Compound	Space group	Case	Method	Remark	Result	measured
NbSnS2Se2	-	sheet	DFT (PBE)	-	density of states within about 0.2 eV of the Fermi energy 0.459 states/eV per atom	-
ordered Ba0.5Sr0.5PbO3	P4/mmm	-	DFT (PBE)	doubtful	density of states within about 0.2 eV of the Fermi energy 0.100 states/eV per atom	-
ordered PtSi0.25Ge0.75	Pm	-	DFT (PBEsol)	-	density of states within about 0.2 eV of the Fermi energy 0.458 states/eV per atom	-
V2W3C2N3	Pm	biaxially strained by -3% in the (001) plane	DFT-LDA	-	density of states within about 0.2 eV of the Fermi energy 0.171 states/eV per atom; mean biaxial stress (tension positive) -30.87 GPa	-
L12 Pd3Fe	-	-	DFT-LDA	-	density of states within about 0.2 eV of the Fermi energy 1.075 states/eV per atom; avg. Fermi velocity vF 2.679 10⁵ m/s; near-EF spin polarization -49.17 %; maximum local spin moment 3.229 μ_B	ordered moment 3 μB (Cu3Au (L1_2) type, ordered, for Fe, extrapolated to 0 K, neutron diffraction and magnetization)
TaWS2Se2	P3m1	at 6 gigapascals	PBE+D3(BJ)	-	density of states within about 0.2 eV of the Fermi energy 0.434 states/eV per atom	-
HfTa2Nb2Ge5	R3m	-	AM05	-	density of states within about 0.2 eV of the Fermi energy 0.499 states/eV per atom	-
HfRhGe	P-62m	at 2 gigapascals	DFT (PBE)	-	density of states within about 0.2 eV of the Fermi energy 0.649 states/eV per atom	-
Co2NiSi6	P-3m1	-	DFT (PBEsol)	-	density of states within about 0.2 eV of the Fermi energy 0.230 states/eV per atom	-
TaVCo6	P-6m2	-	AM05	-	density of states within about 0.2 eV of the Fermi energy 0.964 states/eV per atom	-
palladium silicide	P6_3/mmc	at 3 gigapascals	DFT (PBE)	-	density of states within about 0.2 eV of the Fermi energy 0.455 states/eV per atom	-
TaSiCSn	Pmm2	-	SCAN	-	density of states within about 0.2 eV of the Fermi energy 0.533 states/eV per atom; avg. Fermi velocity vF 3.800 10⁵ m/s	-